Calculated properties

formula; symmetry; theory; result
tetragonal Ru2PrGe2; I4/mmm; r2SCAN; "ε_2^inter(0.5 eV) 30; ε_2^inter(0.75 eV) 30; ε_2^inter(1 eV) 16; ε_2^inter(1.25 eV) 12; ε_2^inter(1.5 eV) 11; ε_2^inter(2 eV) 16"
hexagonal SnMn3O8; P63mc; r2SCAN+U; "m_h (∥ ab) 6.1 m_e; effective mass of holes in the c direction 11 m_e"